DFT results

According to PBEsol, a (001)-oriented Au2Pd6Pt surface [C2/m] (15.8 Å thick layer) has a N(E) within ~0.2 eV of EF of 1.673 states/eV per atom. According to MACE-MPA-0 (machine-learned potential), SrSbAsO6 [P312] has a lowest q = 0 optical phonon frequency ν_opt (minus sign if imaginary) of 118.2 cm^-1. According to MS0, Sb substituting for As in CuAl3As2Se2 [P-4m2] (1 in 8) (remark: doubtful: it includes the strain energy of another functional's geometry) has an energy of substitution of 1.13 eV. According to HSE06, a (11-20)-oriented Zn3Hg2Se2Te3 surface [R3m] (8.6 Å thick layer) has a computed lowest direct band-gap energy E_dir of 1.808 eV. At the PBEsol level, the (010) surface of CaO2 [C2/c] (5.3 Å film) shows an electron affinity of 1.34 eV. At the LDA level, substitutional Ca on the Mg site (site 1 of 5) in In3PdMg12 [P4/mmm] (doped with 8.33% calcium) shows a N(E) within ~0.4 eV of EF of 0.429 states/eV per atom. According to r²SCAN+D3(BJ), CsKAgSb [Ama2] has a computed lowest direct band-gap energy E_dir of 1.594 eV. At the HSE06 level, Ta2SrBaN2O4 [Cm] (remark: doubtful) shows a median optical transition energy of 7.130 eV. At the r2SCAN level, TiZrMg2O6 [R3] (remark: doubtful) shows a mh* (harmonic average over directions) of 3.019 m0. At the PBEsol level, a (11-20)-oriented AuCa2O2Br surface [R-3m] (9.4 Å thick layer) shows an ionization potential (IP) of 4.20 eV. According to PBEsol, a (10-10)-oriented In6NiMgSr2 surface [P-3m1] (6.0 Å thick layer) has a computed VBM–CBM gap of 0.00 eV. At the HSE06 level, a neutral In interstitial in RbLi2InCl6 [R-3] (30-atom cell) shows a largest displacement of a host atom of 0.422 Å. At the PBEsol level, O substituting for N in Zr3Zn3N [Fd-3m] (1 in 4) (remark: doubtful: the average over energy may be far from the value at the Fermi level itself, and can even change the other way) shows a N(E) within ~0.4 eV of EF of 0.664 states/eV per atom. At the vdW-DF-cx level, Pd substituting for Ni in NiAlGe [F-43m] (1 in 8) (remark: doubtful: it includes the strain energy of another functional's geometry) shows an energy of substitution of -0.03 eV. At the PET-OMat-S (machine-learned potential) level, Co5Ti [Cm] shows a V/N of 11.5 Å³/atom. At the HSE06 level, a (001)-oriented TaLaO4 surface [I41/a] (8.6 Å thick layer) shows a computed VBM–CBM gap of 5.82 eV.